Computed values

Within LAK ΔSCF on r²SCAN geometries, a hydroxyl's O at an O vacancy holding two H (charge +2) in amorphous In-Ga-Zn-O (In:Ga:Zn = 3:1:2) (remark: a learned potential made the glass; some sites include a lasting rearrangement of the glass) is found to have a 1σ spread of the O 1s core-level binding-energy shift over 7 sites of 0.38 eV.